{"formula": "Sn6SiO8", "sg": "F-43m, cubic", "case": "Re on the Sn site, x_Re = 8.33%", "xc": "r2SCAN", "theoretical electronic gap between occupied and empty levels [eV]": 0.148}
{"formula": "SnCa2S4(100)", "sg": "Pbam, orthorhombic", "case": "14.1-Å-thick slab", "xc": "PBEsol", "E_vac − E_CBM [eV]": 4.94}
{"formula": "SnSrS2(010)", "sg": "Cm, monoclinic", "case": "8.8-Å-thick slab", "xc": "HSE06", "E_vac − E_CBM [eV]": 2.42}
{"formula": "Ni4PtFeMn4", "case": "(110)-cut slab, ~9 Å thick, indexed on the ordered crystal's axes", "xc": "HISS", "density of electronic states g(E) within roughly 0.2 eV on either side of the Fermi level [states/eV per atom]": 0.164, "spin polarization P close to the Fermi level [%]": 17.94, "largest atomic spin magnetic moment [μ_B]": 4.367}